- atomic H adsorbed on Mo(321) precovered with 1.8 acac per nm², 1.67 nm² cell, acac: acetylacetonate: rev-vdW-DF2 (remark: the layer has a lower arrangement that the search missed) shortest H–Mo bond length between adsorbate and surface 1.88 Å